With DFT (r2SCAN), we obtain for HfRh4Zn2Si (P4/mmm, No. 123) a compression modulus of 216 GPa.